Calculated properties

compound, space group, theory, shear modulus [GPa], Young's modulus [GPa], experiment
tetragonal MgAl, P4/mmm, DFT-r2SCAN, 37, 93, -
hexagonal Ti₂CS, P6₃/mmc, DFT-r2SCAN, 140.9, 338, "shear modulus = 129 GPa (polycrystal, sound velocity), Young's modulus = 293 GPa (polycrystal, sound velocity)"
orthorhombic ScTi₃N₄, Cmmm, DFT-r2SCAN, 194, 472, -
orthorhombic Ti₃NiO, Cmcm, DFT-PBEsol, 92, 237, -
MgCo2O4, Fd-3m, DFT-r2SCAN, 84, 222, -
Ni2CrS4, Imma, DFT-r2SCAN, 42, 107, -
orthorhombic SrAsF₅, Pbcm, DFT-r2SCAN, 21, 54, -
rhombohedral SeF₆, R-3, r2SCAN+rVV10, 7, 18, -
tetragonal Ag₃BiTe₄, I-42m, r2SCAN+rVV10, 8, 23, -
rhombohedral SrZrP₂, R-3m, DFT-r2SCAN, 55, 134, -
AlGeO3, P-31m, DFT-r2SCAN, 77, 197, -
hexagonal LiNiSn, P6₃/mmc, DFT-r2SCAN, 36, 96, -
MgZr(PO4)2·4H2O, P-1, r2SCAN+rVV10, 32, 76, -
TaNb5, Cmmm, DFT-r2SCAN, 32, 91, -
Ca2TiWO6, P21/c, r2SCAN+U, 87, 226, -
monoclinic Cs₂In₂As₂O, C2/m, r2SCAN+rVV10, 19, 47, -
trigonal Mn₅Co₆Ge, P-3m1, DFT-r2SCAN, 121, 304, -
rhombohedral Mn₃C₂, R-3c, DFT-r2SCAN, 109, 283, -
rhombohedral Nb₆Fe₇, R-3m, DFT-PBEsol, 93, 244, -
cubic RbAlO₂, Fd-3m, DFT-r2SCAN, 47, 122, -
orthorhombic AuAl, Pnma, DFT-r2SCAN, 28, 78, -
triclinic NbS₃, -, r2SCAN+rVV10, 28, 70, -
rhombohedral LiGeCl₃, R3c, r2SCAN+rVV10, 7, 19, -
orthorhombic Ti₄GaC₂, Cmcm, DFT-r2SCAN, 121, 295, -